DFT results

According to HISS + one-dimensional multiphonon theory with HSE06 coupling, a gallium substitutional neighboring a boron substitutional (GaSi–BSi) in silicon (M$_{tot}$ = 1 μ_B at q = -1, M$_{tot}$ = 0 μ_B at q = -2) (remark: the pair isn't bound at some charges; from an extrapolated curve; other routes probably dominate; such values missed their lab check badly, and real capture can be far faster) has a hole-capture cross section of the -2 charge state at 300 K, direct multiphonon process of 1.2e-15 cm².